Simulation summary

We ran HSE06 hybrid DFT on the (101) surface of Sc3Ir2Sn in P4/mmm (9.0 Å film) and found that its calculated band gap is 0.0 eV.
When the neutral vanadium vacancy (Vac<sub>V</sub>) in TiV<sub>2</sub>Si<sub>6</sub> in C222 (36-atom cell, from the pure elements) is calculated with DFT (PBEsol), the formation energy is 3.7 eV.
When CrPd<sub>3</sub>Pt in Cm is calculated with PET-OMat-S (machine-learned potential), the shear modulus (Hill average) is 65.47 GPa, the Young's modulus (Hill average) is 168.2 GPa, the energy of mixing from CrPd4 and CrPt4 in the I4/m structure is -9.881 meV/atom, the Poisson's ratio (Hill average) is 0.285, the longitudinal speed of sound in a polycrystal is 4.154 km/s and the transverse speed of sound in a polycrystal is 2.279 km/s.
We ran DFT (PBEsol) on the (100) surface of LaBS<sub>3</sub> in P2<sub>1</sub>/m (10.0 Å film) and found that its surface energy is 0.3 J/m².
When an atomically thin sheet of Mg<sub>2</sub>VBr<sub>6</sub> in C2/m (1 layer) is calculated with TASK, the ionization potential is 5.4 eV.
We ran DFT (PBEsol) on a (010) film of Hf2ZnSi (about 9 Å thick (on the ordered crystal's own axes), with Ga for the outermost Zn) and found that its mean distance to the nearest neighbour is 2.562 Å, its height between the outermost atoms is 7.868 Å and its distance from a replaced site to the nearest atom of the rest of the film is 2.507 Å.
We ran r2SCAN meta-GGA on Si substituting for P (next to 1 La, 2 Sc and 3 Y) in LaY2ScP4 in P2/m (1 in 16) and found that its lattice constant a is 6.984 Å, its lattice constant b is 4.044 Å, its lattice constant c is 7.002 Å, its mean distance from the doped site to its 6 nearest neighbours is 2.899 Å and its change in volume per atom is 0.478 %.
When Ti-site Nb (Nb<sub>Ti</sub>) (next to 8 Pt, 2 Ta and 2 Ti) in Ti<sub>2</sub>TaPt<sub>3</sub> in Imma (1 in 12) is calculated with r2SCAN meta-GGA, the density of states within about 0.4 eV of the Fermi level is 0.771 states/eV per atom.